Computed values

* gaseous SiCl3(dmp), name: trichloro(3-dimethylaminopropyl)silane: ωB97M-V//ωB97X-D3(BJ) energy of the relaxed cation relative to the cation at the neutral geometry -0.84 eV
* gaseous GeH(OMe)2, name: hydridodimethoxogermanium: ωB97M-V//ωB97X-D3(BJ) energy of the relaxed cation relative to the cation at the neutral geometry -1.20 eV, E(anion//anion) − E(anion//neutral) -0.91 eV